r²SCAN run on low-density amorphous InGaZnO4 (5.53 g/cm³), Zn atom (neighbours O at 1.92, 1.93, 1.99 and 2.01 Å; nearest metal Zn at 3.00 Å; 4.71 Å from the defect) at an O vacancy holding one H (charge 0; as H on metal; the missing O was bonded to 3 In and 1 Ga; nearest metals Ga at 1.9 Å, In at 2.3 Å, In at 2.5 Å, In at 2.8 Å and In at 2.9 Å) (remark: not checked against measurements; a learned potential made the glass; the isotropic part lacks core polarization; this form is never the stable one in HSE06) finished: isotropic ⁶⁷Zn hyperfine coupling constant = -6.1 MHz, ⁶⁷Zn hyperfine tensor eigenvalue closest to zero = -5.8 MHz, intermediate-magnitude ⁶⁷Zn A-tensor principal component = -6.0 MHz, zinc-67 principal hyperfine parameter A of largest magnitude = -6.6 MHz